First-principles data

DFT-PBEsol run on Mo3Cu4Al4 intermetallic [Cm], neutral antisite Al on the Mo sublattice (site 3 of 3), 33-atom cell, from the pure elements finished: defect formation energy = -0.34 eV
DFT-r2SCAN run on α-boron(10-11) slab [R-3m], 12.0 Å film finished: E_vac − E_F = 4.71 eV; vs lab value: B (phase not stated): work function 4.45 eV (relatively uncertain value, thermionic emission)
CHGNet 0.3.0 (machine-learned potential) run on titanium niobium nitride Ti2Nb3N5 [C2/m], (001) surface, 14.5 Å film finished: surface energy σ = 0.77 J/m2
DFT-HSE06 run on yttrium hafnium nitride Y2HfN3 [I4/mmm], La at the Y position, 1 in 10 (remark: doubtful: it includes the strain energy of another functional's geometry) finished: ΔE_sub = 1.71 eV
DFT-r2SCAN run on Zr3Co3Zn2Hg [Amm2] finished: computed bandgap = 0.00 eV
DFT-r2SCAN run on Pd3In7 intermetallic [Im-3m], Ta at the In position (7-fold site), 1 in 28 finished: electronic DOS in a window of about ±0.4 eV centered on the Fermi energy = 0.279 states/eV per atom
EAM (force field) run on Ag4Al3 intermetallic [R-3m], (11-20) surface, 7.2 Å film finished: surface energy σ = 1.08 J/m2
rev-vdW-DF2 run on hafnium titanium selenide HfTi2Se6 [P-31c] finished: electronic DOS in a window of about ±0.4 eV centered on the Fermi energy = 0.353 states/eV per atom
MACE-MPA-0+D3(BJ) (machine-learned potential) run on cesium beryllium oxide Cs2BeO2 [C2/m], neutral missing Cs atom (5-fold site), 30-atom cell, from the pure elements finished: defect formation energy = 1.94 eV
HISS run on zirconium rhodium copper silicide ZrRhCuSi2 [I-4m2], (100) surface, 3.7 Å film (remark: doubtful: it includes the strain energy of another functional's geometry) finished: surface energy σ = 2.19 J/m2
DFT-r2SCAN run on Ti3MnFe2 intermetallic [P4/mmm], Ni at the Mn position, 1 in 4 finished: length of lattice vector a = 2.946 Å, c = 8.839 Å, mean distance between the dopant and its 8 nearest neighbours = 2.577 Å, change in average atomic volume = -1.049 %
optB88-vdW run on palladium titanium germanide PdTi2Ge2 [P4/mbm], (100) surface, 12.8 Å film (remark: doubtful: it includes the strain energy of another functional's geometry) finished: surface energy σ = 1.80 J/m2